Computed values

| Compound | Case | Theory | Remark | Specific resistance added to the clean boundary's [fΩ m²] | Specific resistance [fΩ m²] | Mean electron reflection probability [%] | Landauer conductance per area [×10¹⁵ S/m²] |
|---|---|---|---|---|---|---|---|
| interstitial O impurity at an asymmetric Σ27 grain boundary in fcc Cu, (1 -4 1)/(-11 -4 5), misorientation 35.4° | rank 30 among 91 sites, lowest MLIP energy first, solute density 1.23 nm⁻² | LAK + Landauer transport | the same calculation in r2SCAN missed its lab check on pure metals' clean boundaries | 0.154 | 0.326 | 26.9 | 0.8253 |